Within r2SCAN+rVV10, the band of the Si-O stretch of O bonded to B and Si (mixed with the B-O stretch of O bonded to B and Si; the lower in wavenumber of 2 such; one mode per cell) at the reacting site after the step B-O-H* + Hf(NMe2)4 → B-O-Hf(NMe2)3* + HNMe2 (earlier: BCl3 binds at O-H and loses Cl as HCl, then H2O replaces the grafted group's Cl with OH, releasing HCl (twice)) on α-cristobalite SiO2(101) with 4.9 single silanols per nm² (1.6 nm² cell) (remark: the product may have lower forms) is found to have an avg. bond length (stretching bonds) of 1.616 Å, a bond-projected interatomic force constant in Cartesian coordinates of 26.3 eV/Å² and a relative weight of the specified vibration in the band of 36 %.